TiW (space group #131); r2SCAN+rVV10 (remark: doubtful: it includes the strain energy of another functional's geometry); E − E(Fd-3m ordering): 7.011 meV atom⁻¹